Simulation summary

A C atom (in C10H31N5Ta, which has no bond to the surface; bonded to 3 H and N; one of 10 alike) of reacted Ta(NMe2)5 (turned into C10H31N5Ta (with H from the slab, with no bond to the surface)) on H-covered Ru(0001) (θ = 1 ML, fcc sites) (0.99 nm⁻² coverage) was studied in RPBE ΔSCF on r²SCAN+rVV10 geometries (remark: not checked against measurements; other products may be lower; the hole is probably overscreened in this small cell; a charge-transfer final state, so the main line may lie higher), where its C 1s binding energy plus the adsorbate-free surface's work function, minus the 1s binding energy of C bonded to 3 H and N in gas-phase Ta(NMe2)5 equals 0.83 eV.

Within r2SCAN, an extra Ge atom in amorphous Si2N2O (charge 0, mean over cells) (remark: not checked against measurements; a learned potential made the glass; a lower path may be missing; the guest binds to a flaw of the glass in some cells) is found to have a migration energy barrier to a distance of 10 Å, referenced to the lowest site of 3.49 eV.

the reaction MoCp2* + H* → Mo(Cp)* + CpH* on Mo(321) was studied in harmonic transition-state theory on RPBE//rev-vdW-DF2 (remark: an adsorbate's ring lies on the surface, and has nearly left its metal; the saddle is only one stage's, and another may be higher; the barrier may be far too high, as the path may not begin at the reactant's lowest pose; DFT didn't follow the whole path; the saddle is mainly another motion than the bond's breaking), where its base-10 logarithm of the per-site forward rate constant in s⁻¹ at 200 °C and unit coverages equals -2.7, its base-10 logarithm of the per-site forward rate constant in s⁻¹ at 300 °C and unit coverages equals 0.0 and its base-10 logarithm of the per-site forward rate constant in s⁻¹ at 400 °C and unit coverages equals 2.0.

Within r2SCAN, the vacancy–Lu complex (V_O–Lu_Hf) in monoclinic HfO₂ (space group P2₁/c) (most favourable atomic arrangement for each defect charge) (remark: its two charges lie on unlike sites or axes; not checked against measurements) is found to have an acceptor ionization energy (0/-) of 3.78 eV, a dε(0/-1)/dP, referenced to the VBM of 7 meV/GPa and a pressure derivative of the (0/-1) level depth below the conduction-band minimum of -1 meV/GPa.

a bilayer of H-WSTe (S-W-Te from the bottom) on H-WSTe (Te-W-S from the bottom) sliding from AbA BcB to AbA CaC stacking (stacking listed bottom to top, anions in uppercase) was studied in r²SCAN+rVV10 (remark: not checked against measurements), where its γ_DW (shear, Frenkel-Kontorova) equals 0.981 eV/nm, its tensile domain wall energy (Frenkel-Kontorova model) equals 1.527 eV/nm and its width of a tensile stacking boundary according to the Frenkel-Kontorova model equals 6.42 nm.

Within DD-PBE0 on HSE06 geometries, the Sc–F complex (Sc_Hf–F_O) in ordered Hf₀.₅Zr₀.₅O₂ (space group Pc) (polar orthorhombic phase, Hf and Zr in alternate (001) planes, charge -1, spin 1/2, on the O site with 2 Hf and 1 Zr at a mean 2.11 Å, about C1 symmetry, nucleus: Zr with 6 O at 2.08 to 2.27 Å and 1 F at 2.34 Å, with the most spin) is found to have a local spin population from Voronoi analysis of 0.459 electrons.

the decomposition of surface-bound N₂O to surface-bound N₂ and O on Rh(111) with 3.0 coadsorbed CH₂CHCH₂ per nm² (surface cell area 1.01 nm²) was studied in rev-vdW-DF2 (remark: not checked against measurements), where its reaction energy relative to isolated adsorbed species, without coadsorbate interactions equals -2.34 eV.

Within binary-encounter-Bethe (BEB) theory on Hartree-Fock orbitals with an ωB97M-V threshold, gaseous BH(NEt2) (name: (diethylamido)hydridoboron) (remark: this method missed its lab check) is found to have a total electron-impact ionization cross section at the peak of 14.9 Å².

An O atom (bonded to 3 Ga at 1.87 to 2.09 Å) in amorphous In-Ga-Zn-O (In:Ga:Zn = 1:4:1) (defect-free, melt-quenched sample 4) was studied in LAK on r²SCAN geometries (remark: such values missed their lab check; a learned potential made the glass), where its ¹⁷O C_Q equals 4.84 MHz.

Within r²SCAN+rVV10, the etch step Cl2(g) → Cl (held as an anion, near the surface but with no covalent bond to it) + Cl (on the site's own Ge and its neighbour Si), with the surface's Ge-Si (the named bond) parted (the first reaction of Cl2 near the Ge-Si dimer bond of (*Si)2(*SiCl)GeCl) on (100)-(2×1) Si₀.₅Ge₀.₅ with one Cl on each dimer atom (near the site: one Si atom starts bonded to Cl at 2.04, Ge at 2.38, Ge at 2.39, Ge at 2.46 Å, 1.22 nm² cell) (remark: one random arrangement of the alloy) is found to have a r‡(Cl-Cl), bond cleaved in the reaction of 2.11 angstrom and a lower bound on the magnitude of the transition-state imaginary frequency of 78 cm⁻¹.

Vacancy-assisted Sb migration in HfC (space group Fm-3m) (substitutional on the C site, paired with a C vacancy, chemical potentials limited by the elemental phases or spontaneous vacancy formation, competing compounds neglected) was studied in optB86b-vdW on r²SCAN geometries (remark: the same calculation in r2SCAN missed its lab check; diffusion in real samples may be far faster), where its activation energy of diffusion with equilibrium vacancies, Hf-rich equals 3.72 eV and its activation energy of diffusion with equilibrium vacancies, C-rich equals 5.14 eV.

a-In-Ga-Zn-O (In:Ga:Zn = 2:3:1) containing an O_i defect (site hosting a peroxide anion at net defect charge 0, cation–O distances 2.09 Å (Ga), 2.26 and 2.42 Å (both In) for one atom, 2.18 and 2.28 Å (both In) for the other) was studied in HSE06 (relaxed in HSE06) (remark: a learned potential made the glass; not checked against measurements, and a related check on crystals missed; one site in one model; includes a lasting rearrangement of the glass; a lower form of another sort isn't counted), where its effective correlation energy U equals -0.98 eV.

Within r²SCAN-D4/SMD//B3LYP-D4, H₃PO₄-promoted hydrolytic Ge-H bond rupture in the Ge(SiH₃)₃-H cluster of SiGe in water (explicit solvation by 3 extra waters, 1 molar etchant, direct channel, not via an adduct) (remark: this method missed its lab check; ωB97M-V's barriers for Ge and SiGe are far above those from measured etch rates) is found to have a Gibbs free energy barrier at 25 °C (largest rise from the reactants or any preceding minimum) of 140.6 kJ/mol and a log10(k_Eyring/s⁻¹) per bond at 25 °C with 1 mol/L etchant of -11.8.

The Si–Ga complex (Si_C–Ga_Si) in 4H-SiC (4H polytype, charge 0, Cs symmetry, local vibrational mode: the 2nd highest of 2, in a phonon gap) was studied in PBEsol at r²SCAN's lattice (remark: its lab check passed, but had no case like this), where its vibrational frequency in the harmonic approximation equals 638 cm⁻¹.

The etch step (*O)SiF3 + FNO(g) → *ONO + SiF4(g) (FNO breaking the last Si-O back bond; once the site has reacted with 2 HF) on α-cristobalite SiO₂(101) surface with 4.9 single silanols/nm² (1.63 nm² surface cell) was studied in r²SCAN+rVV10, where its change in perpendicular dipole moment per cell from the starting surface to the end of the step (positive towards the vacuum, any evolved gas removed) equals 0.18 e Å.

Within HSE06 on r²SCAN+rVV10 geometries, Pca2₁ ZrO₂ with Ca on 6.25% and W on 6.25% of the cation sites (no applied stress, Zr₂₈Ca₂W₂O₆₄ quasirandom supercell (one configuration), homogeneous reversal via polar-spacer layer interchange) is found to have a theoretical E_gap (at the transition state) of 4.1 eV.